Computed values

formula & space group & theory & remark & highest phonon wavenumber at q = 0 (without LO–TO splitting) [cm^-1] \\
\hline
Cd2SeS & No. 122 & r2SCAN+rVV10 & without LO-TO splitting & 282 \\